Computed values

tetragonal YSi3 in #139, Ta_Y (site 1 of 2), 1 of 8 replaced
functional: DFT (PBEsol)
N(E) within ~0.4 eV of E_F: 0.393 states/eV per atom

(100)-oriented tetragonal TiCrN surface in #129, slab thickness = 5.9 Å
functional: MS1
remark: doubtful: it includes the strain energy of another functional's geometry
γ_surf: 2.96 J/m2

Zr5Al3N in P63/mcm
functional: TPSS
N(E) within ~0.4 eV of E_F: 0.711 states/eV per atom

tetragonal magnesium boron nitride in #123, neutral Vac_Mg (5-fold site), 56-atom supercell, referenced to the pure elements
functional: PET-OMat-S (machine-learned potential)
ΔE_f: 2.75 eV

monoclinic AgIn2Te3I in #8
functional: DFT (r2SCAN)
E_f: -0.47 eV/atom

(010)-oriented orthorhombic Fe5Si surface in #65, slab thickness = 5.9 Å
functional: N12
net magnetic moment μ: 1.42 Bohr magnetons per atom

rhombohedral Ba2PdGe in #160
functional: hybrid DFT (HSE06)
remark: doubtful: it includes the strain energy of another functional's geometry
E_f: -0.70 eV/atom

monoclinic In6P3As2Sb in #6, neutral As_i, supercell size: 24 atoms
functional: DFT (PBEsol)
theoretical highest occupied to lowest unoccupied eigenvalue gap: 0.000 eV

monoclinic LaPdAuSn2 in #11
functional: DFT (r2SCAN)
a-axis length: 4.683 Å
lattice parameter b: 4.663 Å
lattice constant c: 10.74 Å
theoretical density: 9.628 g cm⁻³
average distance from each atom to its closest neighbor: 2.799 Å
β angle of the conventional unit cell: 90.82 °

tetragonal Ir2Pt in #139
functional: DFT (PBEsol)
N(E) within ~0.2 eV of E_F: 1.203 states/eV per atom
mean Fermi velocity ⟨v_F⟩: 4.912 10⁵ m/s

Sb2S2Se in C2/m, Cl substituting for S (3-fold site), 1 in 12
functional: SevenNet-l3i5 (machine-learned potential)
remark: doubtful: it includes the strain energy of another functional's geometry
ΔE_sub: -0.65 eV

L12 TiAl3 in Pm-3m
functional: r²SCAN+SOC
N(E) within ~0.4 eV of E_F: 0.531 states/eV per atom

(11-20)-oriented trigonal BaCaAg2Zn2 surface in #164, slab thickness = 9.3 Å
functional: r²SCAN+SOC
WF: 2.99 eV

(010)-oriented monoclinic Y3Ag2Si4 surface in #12, slab thickness = 8.4 Å
functional: HSE12s+SOC
N(E) within ~0.2 eV of E_F: 0.256 states/eV per atom

Ir3RhP8 in P1
functional: SevenNet-l3i5 (machine-learned potential)
transverse acoustic velocity v_T in polycrystalline form: 2.462 km s⁻¹
θ_D from the mean sound velocity: 331.9 K

rhombohedral Ba2AuP in #166
functional: hybrid DFT (HSE06)
theoretical E_g: 1.30 eV

trigonal In4Ga4P3As5 in #156, Al_Ga (site 3 of 4), 1 of 12 replaced
functional: DFT (PBEsol)
ΔE_sub: -0.26 eV

rhombohedral Sn2In3AuS8 in #160, neutral Vac_In, supercell size: 28 atoms
functional: DFT (PBEsol)
N(E) within ~0.4 eV of E_F: 0.247 states/eV per atom

NbMo4SSe9, neutral Nb-on-Mo antisite (next to 6 Se) in a sheet, 30-atom cell, from the pure elements
functional: DFT (PBEsol)
ΔE_f: -0.38 eV

(100)-oriented tetragonal PdAu4Ag3 surface in #139, slab thickness = 4.0 Å
functional: hybrid DFT (HSE06)
remark: doubtful: it includes the strain energy of another functional's geometry
γ_surf: 1.01 J/m2

Ta2Ru5As in Pbam, (100) surface, 8.1 Å film
functional: DFT (r2SCAN)
N(E) within ~0.2 eV of E_F: 0.753 states/eV per atom

orthorhombic KLa2MnO5 in #71
functional: r²SCAN-L
net magnetic moment μ: 0.44 Bohr magnetons per atom

(10-10)-oriented hexagonal YbPdPb surface in #189, slab thickness = 13.5 Å
functional: BEEF-vdW
remark: doubtful
N(E) within ~0.2 eV of E_F: 0.517 states/eV per atom

trigonal La2Cu3Ga6 in #157, neutral Cu_Ga (3-fold site), 33-atom supercell, referenced to the pure elements
functional: PET-MAD-S 1.6 (machine-learned potential)
ΔE_f: 1.04 eV